{"compound": "α-cristobalite SiO2(101) with 4.9 single silanols per nm²", "system": "C atom (in CHO2Ru; bonded to H and 2 O) of the adsorbed product of the step O-Ru(C5H5)* + HCOOH → O-Ru(O2CH)* + CpH (earlier: RuCp2 binds at O-H and loses Cp as CpH), coverage 0.61 per nm²", "method": "PBEsol ΔSCF on r2SCAN+rVV10 geometries", "remark": "its lab check passed, but had no case like this; the product may have lower forms; less sure, as electrons probably drifted into a level that the hole pulls down", "core-level C 1s binding energy (from the vacuum level of the adsorbate-free surface, calibrated to one measured line) [eV]": 293.69}
{"compound": "clean surface of HfO2 in the amorphous phase", "system": "C atom (in CH3O; bonded to 3 H and O) of reacted MeOH (split into CH3O (on Hf) and H (on O)), coverage 0.84 × 10¹⁴ cm⁻²", "method": "PBEsol ΔSCF on r2SCAN+rVV10 geometries", "remark": "its lab check passed, but had no case like this; one small patch, and a learned potential made the glass; other products may be lower", "core-level C 1s binding energy (from the vacuum level of the adsorbate-free surface, calibrated to one measured line) [eV]": 291.04}